First-principles data

1. the gas-phase ligand exchange Rh(CH2CHCH2)3 + BH3 → RhH(CH2CHCH2)2 + BH2CH2CHCH2: ωB97X-D3(BJ) d(Rh–H) of the new bond in the first product 1.52 Å, Mayer bond order (MBO) of the newly formed Rh–H bond in the first product 0.86, q$_{Hirshfeld}$(Rh) in product 1 0.29 e, interatomic distance R(B-C) of the newly created bond in the second product 1.57 Å, Mayer bond order of the new B-C bond in the second product 1.07, Hirshfeld charge on B in the second product 0.10 e
2. gas-phase formation of Rh(CH$_{3}$)(CO)$_{4}$ and AlH(CH$_{3}$)$_{2}$ from RhH(CO)$_{4}$ and Al(CH$_{3}$)$_{3}$ via ligand exchange: ωB97X-D3(BJ) Rh–H bond distance (reacting bond, first reactant) 1.58 Å, Mayer bond index for the Rh-H bond that reacts in the first reactant 0.78, Rh Hirshfeld charge (first reactant) 0.16 e, Al–C bond length (reacting bond, second reactant) 1.96 Å, Al–C Mayer bond order in the second reactant (reacting bond) 1.05, Hirshfeld charge on Al in the second reactant 0.59 e
3. gaseous RhH⁺, doublet, cation of: rhodium monohydride: ωB97X-D3(BJ) Rh–H distance 1.485 Å
4. metathesis reaction RhCl(PF₃)₂ + AlH(CH₃)₂ → RhH(PF₃)₂ + Al(CH₃)₂Cl in the gas phase: ωB97X-D3(BJ) d(Rh–H) of the new bond in the first product 1.63 Å, Mayer bond order (MBO) of the newly formed Rh–H bond in the first product 0.71, q$_{Hirshfeld}$(Rh) in product 1 0.07 e, interatomic distance R(Al-Cl) of the newly created bond in the second product 2.11 Å, Mayer bond order of the new Al-Cl bond in the second product 1.14, Hirshfeld charge on Al in the second product 0.58 e